Within LAK ΔSCF on r2SCAN geometries, the nearest metal to an H on metal at an O vacancy holding one H (charge -1; with two electrons trapped on metals) in amorphous ternary oxide containing indium and gallium in a mole ratio of 1 to 2 (remark: not checked against measurements; a learned potential made the glass; some sites may ionize in a larger cell; some sites aren't minima in HSE06; some sites include a lasting rearrangement of the glass; most sites are probably less stable than at charge +1) is found to have a 1σ scatter in ΔEB(Ga 2p) over 21 sites where the atom is Ga of 0.25 eV.